AlCs2Br5 [P4/mmm] by HSE06 hybrid DFT -> lowest optical phonon at the zone centre (negative if imaginary) -128.5 cm⁻¹
Al2ScN3 [I-4m2], -1.5% axial strain in the [100] direction by DFT (PBEsol) -> lowest optical phonon at the zone centre (negative if imaginary) 198.2 cm⁻¹, mean lattice thermal conductivity at 300 K 90.56 W/(m K), lattice thermal conductivity across the c axis at 300 K 113.0 W/(m K), mean lattice thermal conductivity at 300 K with a single isotope of each element 90.63 W/(m K)
Pd3CuAg2O6 [P2/m] by HSE06 hybrid DFT -> lowest optical phonon at the zone centre (negative if imaginary) 60.27 cm⁻¹
In2S (diindium sulfide) [Cmcm] by r2SCAN meta-GGA -> lowest optical phonon at the zone centre (negative if imaginary) -36.84 cm⁻¹